First-principles data

harmonic transition-state theory on RPBE//rev-vdW-DF2 run on *CHCO → *CHC + *O on Ru(0001) predosed with oxygen to 11.8 atoms nm⁻², periodic surface cell of 1.02 square nanometres finished: log10(k_rev/s⁻¹) at 300 °C, per site at unit coverages = -2.8
harmonic transition-state theory on optB88-vdW//rev-vdW-DF2 run on the reaction (CH3)3CNH2* + O* → (CH3)3CNH* + OH* on Mo(110) (remark: the same calculation in rev-vdW-DF2 missed its lab check on barriers) finished: log10(k_rev/s⁻¹) at 300 °C, per site at unit coverages = 7.9
harmonic transition-state theory on rev-vdW-DF2 run on reaction MoH2Cp2* + H* → MoHCp2* + H2* on Si-terminated hexagonal MoSi2(10-11) (remark: this method missed its lab check on barriers; the surface itself rearranges) finished: log10(k_rev/s⁻¹) at 300 °C, per site at unit coverages = 0.8
harmonic transition-state theory on RPBE//rev-vdW-DF2 run on reaction RhCl(PF3)2* + Al* → Rh(PF3)2* + AlCl* on the Rh(211) surface (remark: the barrier may be far too high, as the path may not begin at the reactant's lowest pose; only an estimate, as no saddle converged) finished: log10(k_rev/s⁻¹) at 300 °C, per site at unit coverages = 0.0